With HSE, we obtain for interstitial hydrogen close to the interface of nitridated SiO2 on the polar faces of 4H-SiC (1.0 Å into the amorphous SiO2 from interface 2, the C face, (000-1), of 4H-SiC against nitrided SiO2, bonded to 1 O at charge +1, bonded to 1 O at charge -1) (remark: one site in one model; the H stays a proton, with its electrons on the stack's own atoms; this method missed its lab check) a transition level above valence band of 4H-SiC (+1/0) of 0.72 eV, a transition level below conduction band of 4H-SiC (+1/0) of 2.42 eV, a transition level above valence band of amorphous SiO2 (+1/0) of 3.00 eV, a transition level below conduction band of amorphous SiO2 (+1/0) of 4.48 eV, a transition level above valence band of 4H-SiC (0/-1) of 1.39 eV and a transition level below conduction band of 4H-SiC (0/-1) of 1.74 eV.
Calculations on the aqueous cleavage of the B-O bond of [B(OH)3-OSiH3]⁻ (a cluster model of borosilicate glass) by acid hydrolysis with H3O⁺ (3 further explicit waters, etchant at 1 mol/L, dissociative path) with ωB97M-V/SMD//B3LYP-D4 (remark: this method missed its lab check) yield a Gibbs energy of the reactant complex relative to the separated reactants (25 °C) of -20.5 kJ/mol, a Gibbs energy of the first transition state relative to the separated reactants (B-O breaks, 25 °C) of 2.6 kJ/mol, a Gibbs energy of the intermediate relative to the separated reactants (with the bond broken and nothing in its place, 25 °C) of -36.1 kJ/mol, a Gibbs energy of the second transition state relative to the separated reactants (B-O forms, 25 °C) of -3.5 kJ/mol and a Gibbs energy of the product complex relative to the separated reactants (25 °C) of -6.4 kJ/mol.
With HSE06 ΔSCF on r2SCAN+rVV10 geometries, we obtain for a C atom (bonded to H and 2 C; one of 5 alike) of intact adsorbed MgCp2 on α-Al2O3 (0001) (hydroxylated, bridging OH: 15.3 nm⁻²) (coverage 0.73 per nm²) (remark: not checked against measurements; partly dissociated, with a bond stretched by over 18%) a core-level C 1s binding-energy shift (relative to C bonded to H, 2 C and Mg in gaseous MgCp2) of -2.82 eV.
With ωB97X-D3(BJ), we obtain for gaseous Ir(O2CH)⁺ (doublet, cation of: (formato)iridium) a Ir-O distance (center to ligand) of 1.989 Å and a O-Ir-O angle of 65 degrees.
Calculations on the gas-phase reaction BiH2(OiPr) → BiH2 + OiPr with a collision-limit estimate on r2SCAN-D4//PBE0-D3(BJ) (remark: not checked against measurements) yield a log10 of an upper bound on the high-pressure rate constant in s⁻¹ (200 °C) of -5.7, a log10 of an upper bound on the high-pressure rate constant in s⁻¹ (300 °C) of -1.5 and a log10 of an upper bound on the high-pressure rate constant in s⁻¹ (400 °C) of 1.4.
Calculations on one absorbed water molecule (undissociated or split into a hydroxyl pair) in amorphous InGaZnO4 prepared at a cooling rate of 3 K/ps (at a site beside a void where it rests at charge 0 as two hydroxyls, with O bonded to Ga at 1.90 Å, In at 2.29 Å, and O bonded to Ga at 1.99 Å, Ga at 2.05 Å, Zn at 2.21 Å) with HISS (remark: a learned potential made the glass; not checked against measurements, and a related check on crystals missed; one site in one model) yield an energy as two hydroxyls less that as the whole molecule of -0.28 eV.
With r2SCAN+rVV10//rev-vdW-DF2, we obtain for CpH(ads) on Ru(10-11) (remark: the same calculation in rev-vdW-DF2 missed its lab check on binding energies; some starts fell apart, so it may be short-lived) a harmonic free energy of adsorption at 10 Pa (200 °C) of -1.84 eV, a harmonic free energy of adsorption at 10 Pa (300 °C) of -1.56 eV and a harmonic free energy of adsorption at 10 Pa (400 °C) of -1.27 eV.
Calculations on the reaction F* + H* → HF (ligand's removal by adsorbed hydrogen; following HF → F* + H*) on adsorbate-free Mo(110) (1.12 nm² cell) with r2SCAN+rVV10 yield a zero-point correction to the activation barrier of -0.08 eV and a zero-point correction to the reaction energy (to the separated products) of 0.03 eV.
With RPBE//r2SCAN+rVV10, we obtain for the reaction OH(surface) + 1/2 Cl2(g) → Cl(surface) + 1/2 O2(g) + 1/2 H2(g) on a-HfO2 surface after ligand exchange of 0.8 OH/nm² by Cl, starting from 6.7 OH/nm² (1.20 nm² cell) (remark: not checked against measurements; one patch of a glass that a learned potential made) a mean reaction energy (from zero up to this coverage) of 0.81 eV.
With r2SCAN on r2SCAN+rVV10 geometries, we obtain for a surface Si atom (bonded to O and 2 Si, and to C of the adsorbate; 1.4 Å below the adsorbate-free surface's top heavy atom) beside reacted C2H4 (inserted into a surface Si-Si bond) on Si(100)-(2×1) slab with one OH at the same end of every dimer in a row and one H at the opposite end (coverage 0.85 per nm²) (remark: other products may be lower) a Bader charge of Si (ground state) of 1.54 e and a Bader charge of Si (with the core hole, counting its charge) of 0.43 e.
With HSE06-D3//r2SCAN+rVV10, we obtain for Ru(EtCp)2 adsorbed on Ge(100)-(2×1), with one Cl on each dimer atom (coverage 0.78 per nm², intact) (remark: not checked against measurements; the gap nearly closes, so it's sensitive to the cell and method) an adsorption energy (negative if bound) of -0.71 eV.
With LDA, we obtain for zinc blende Al0.67Sc0.33N with Ge on 6.25% of the cation sites and compensating vacancies on 2.08% of the cation sites (stress-free, one quasi-random Al28Sc16Ge3N48 cell) (remark: not checked against measurements) an energy relative to the wurtzite phase of 101.8 meV per formula unit.
Calculations on Mg-doped polar orthorhombic Hf0.5Zr0.5O2 (Pca2₁) with Mg on 3.12% of cation sites and charge-compensating vacancies on 1.56% of O sites (stress-free, one quasi-random Zr16Hf15MgO63 cell) with r2SCAN+rVV10 yield a mean Bader charge of Mg of 1.77 e, a mean Bader charge of Hf of 2.73 e, a mean Bader charge of Zr of 2.69 e and a mean Bader charge of O of -1.36 e.
With ωB97X-V, we obtain for the transition state of the gas-phase ligand exchange MoOF4 + AlH(CH3)2 → MoH(O)F3 + Al(CH3)2F (singlet path, step 2 of 2) a Mo-F distance (bond that the reaction breaks) of 2.19 Å, a Mo-F Mayer bond order (bond that the reaction breaks) of 0.29, a Al-H distance (bond that the reaction breaks) of 2.11 Å, a Al-H Mayer bond order (bond that the reaction breaks) of 0.11, a Mo-H distance (bond that the reaction forms) of 1.71 Å and a Mo-H Mayer bond order (bond that the reaction forms) of 0.84.
Calculations on polar orthorhombic (Pca21) HfO2 with Ti on 25% of the cation sites (stress-free, one quasi-random Hf24Ti8O64 cell, single domain, axis 1 the long one and 3 along the polarization as counted from fluorite) with GGA-PBEsol (remark: not checked against measurements) yield an elastic constant C44 of 80 GPa, an elastic constant C55 of 69 GPa and an elastic constant C66 of 116 GPa.
With r2SCAN-D4/SMD//B3LYP-D4, we obtain for Si–N bond rupture upon H3PO4 attack on the silicon nitride model compound Si(NH2)2(OH)-NHSiH3 in aqueous media (3 further explicit waters, etchant at 1 mol/L, an alternative to the lowest path found, associative path) (remark: this method missed its lab check; ωB97M-V's Si-N barriers are far below those from measured etch rates) a Gibbs energy barrier at 25 °C (largest rise from the reactants or any minimum reached first) of 47.5 kJ/mol.
With PBE0-D3(BJ)//ωB97X-D3(BJ), we obtain for gaseous Al(AsH3) (name: (arsine)aluminium) (remark: not checked against measurements) a vertical ionization energy of 5.65 eV, an adiabatic ionization energy of 5.55 eV, a vertical electron affinity of 0.47 eV, an adiabatic electron affinity of 0.63 eV and an anion vertical detachment energy of 0.71 eV.
With r2SCAN+rVV10, we obtain for a surface Si atom (bonded to 4 O, and to N of the adsorbate; 1.5 Å below the adsorbate-free surface's top heavy atom) beside intact adsorbed aniline on dehydrated amorphous SiO2 surface exposing strained silicon atoms and bearing 1.4 free OH groups per square nanometer (coverage 0.69 per nm²) (remark: one small patch, and a learned potential made the glass; the surface is metastable, as it has a lower form) a shortest bond length Si-O of 1.68 Å, a longest bond length Si-O of 1.74 Å and a bond length Si-N (to the adsorbate) of 1.92 Å.
Calculations on SiBr2* → SiBr* + Br* on the Si-terminated (10-11) surface of hexagonal MoSi2 with harmonic transition-state theory on r2SCAN+rVV10//rev-vdW-DF2 (remark: the same calculation in rev-vdW-DF2 missed its lab check on barriers) yield a log10 of the forward rate constant in s⁻¹ (200 °C) of 10.1, a log10 of the forward rate constant in s⁻¹ (300 °C) of 10.5, a log10 of the forward rate constant in s⁻¹ (400 °C) of 10.7 and a log10 of the reaction probability per collision from the gas (300 °C) of 0.0.
With rev-vdW-DF2, we obtain for the reaction Si2* → 2 Si* on Al-terminated Al3Ti(110) a Si-Si distance in the transition state (breaking bond) of 3.26 Å, a magnitude of the transition state's imaginary frequency (rigid slab) of 89 cm-1, a net Bader charge on the adsorbate in the transition state of -2.57 e and a zero-point correction to the forward barrier of -0.02 eV.
Calculations on substitutional Ta_Hf defect at the (010) 180° domain wall of Pca2_1 HfO2 (with the tetragonal pattern kept and the polar layers in register, charge +1, defect at (0, 0, 0) of the non-polar parent's cell, one defect per 53 Å² of wall) with HSE06 on r2SCAN+rVV10 geometries (remark: not checked against measurements; uncorrected for its images' field, which can attract the wall) yield a binding energy to the wall (positive if they attract) of 0.212 eV and a size of its energy difference between the two domains of 0.000 eV.
With LDA, we obtain for rutile TiO2:Sc (3 Sc_Ti + 1 Sc_i per 12 f.u.) (lowest arrangement found, stress-free, space group P1, the ideal rutile cell's axes a ≤ b) (remark: not checked against measurements; the rutile cell can't hold a distortion that may lower it) a lattice constant a of 4.646 Å, a lattice constant b of 4.753 Å, a lattice constant c of 2.977 Å, a volume per formula unit of 32.87 Å³ and a largest deviation of a cell angle from 90° of 1.1 degrees.
Calculations on a Ru_Ga center in zinc-blende GaAs with r2SCAN with HSE06 band edges (remark: spin-orbit coupling matters here, and is left out; less sure for a partly filled d or f shell) yield a transition level above valence band (+1/0) of 0.65 eV and a transition level below conduction band (+1/0) of 0.71 eV.
Calculations on amorphous indium gallium zinc oxide (In:Ga:Zn = 4:2:3 in atomic ratio) with interstitial hydrogen (charge +1, as a hydroxyl whose O is bonded to Zn at 1.95 Å, In at 2.10 Å, with the next O 1.55 Å from H) with r²SCAN (remark: a learned potential made the glass; this method's wavenumbers just missed their lab check) yield a harmonic O-H stretch wavenumber of 2852 cm-1, a O-H bond length of 1.007 Å and a Bader charge of H of 0.62 e.